First-principles data

α-cristobalite SiO2(101) with 4.9 single silanols per nm², band of the O-H stretch of hydrogen-bonded OH bonded to Si (one mode per cell) at the reacting site before the step Hf-O-H* + Ti(OMe)4 → Hf-O-Ti(OMe)3* + MeOH (earlier: HfCl4 binds at O-H and loses Cl as HCl, then H2O replaces the grafted group's Cl with OH, releasing HCl (three times)), 1.6 nm² cell by DFT-PBEsol => average interatomic distance in the bonds that stretch 1.002 Å
t-HfO₂ (001) slab in vacuum (P42/nmc, 6 cation layers), indexed on a 3.6 × 3.6 × 5.2 Å cell, at +3% biaxial strain, bare by HSE06 on r2SCAN+rVV10 geometries (remark: not checked against measurements; it may have no barrier to the lower form; only metastable) => surface formation energy (mean of both faces, relative to the equally strained crystal) 0.99 J m⁻², E_rel (ref. bulk m-phase, P21/c, at zero strain) 544.3 meV per cation, abs(E_vac(top face) − E_vac(bottom face)) 0.00 eV
aqueous cleavage of the Si-H bond of SiH2(CH3)-H (a cluster model of hydrogen-rich SiC or SiCO) by water, 3 further explicit waters, in pure water, direct path with no adduct by DLPNO-CCSD(T)/CBS//B3LYP-D4 plus ωB97M-V/SMD solvation (remark: this method missed its lab check) => ΔG(separated reactants → reactant complex) at 25 °C 19.5 kJ mol⁻¹, ΔG(separated reactants → TS) at 25 °C for Si–H rupture accompanied by Si–O formation and 4 H transfers 153.2 kJ mol⁻¹, ΔG(separated reactants → product complex) at 25 °C -49.1 kJ mol⁻¹
Ge(001)-(2×1):H surface, apart from the reacting sites, reaction CH2CH(CH3)2* → H* + CH2C(CH3)2(g) (β-hydride elimination; the group's β H atom goes to the Ge atom that bore the alkyl) at the two atoms of one dimer (Ge-CH2CH(CH3)2 and Ge-H), 2.56 nm² cell by transition-state theory on RPBE//r2SCAN+rVV10 (remark: not checked against measurements) => lg(k/s⁻¹) at 300 °C -8.6, lg(k/s⁻¹) at 400 °C -5.2, lg(k/s⁻¹) at 500 °C -2.7
transition state for diffusion of B into the Al-terminated θ-CuAl2(001) surface, 1.4 B atoms/nm², between its most stable site up to 2.15 Å deep and that 2.15 to 5 Å deep by rev-vdW-DF2 => ν_⊥(B) (lower of two modes perpendicular to the path, fixed host) 401 1/cm, vibrational wavenumber of B in the frozen host (upper of two modes normal to the path) 604 1/cm
wurtzite AlN [P63mc], Ga on Al's site next to Zr on Al's site, charge 0, spin 1/2, about Cs symmetry, nucleus: Ga with 4 N at 1.92 to 1.96 Å, part of the defect, 3.32 Å from the atom with the most spin by PBEsol on HSE06 geometries => nuclear quadrupole coupling constant (NQCC) of gallium-69 -7.74 MHz, site spin magnetisation (Voronoi-cell integration) 0.018 electrons
(0001)-oriented α-Al₂O₃ with a hydroxylated surface (15.3 bridging OH sites/nm²), band of the bend of OH bonded to two Al and Ru (the higher in wavenumber of 2 such; one mode per cell) at the reacting site after the step Ru(chd)(CO)3 → Ru(chd)(CO)2* + CO (chd = 1,3-cyclohexadiene), 1.4 nm² cell by r2SCAN+rVV10 (remark: such values missed their lab check in r2SCAN+rVV10; the product may have lower forms) => harmonic frequency ω 1107 1/cm, harmonic wavenumber ν̃ of the deuterated analogue (D instead of H) 807 1/cm
bare TiN(111), ending in Ti, surface Ti atom (bonded to 3 N, and to O and Ru of the adsorbate; 0.2 Å above the adsorbate-free surface's top heavy atom) beside reacted RuO4 (split into Ru (on Ti) and 4 × O (on Ti)), coverage 1.08 per nm² by RPBE ΔSCF on r2SCAN+rVV10 geometries (remark: its lab check passed, but had no case like this; its calibration, in a metal, may not carry over; other products may be lower) => Ti 2p3/2 core-level binding energy relative to E_F (calibrated against one experimental peak) 454.64 eV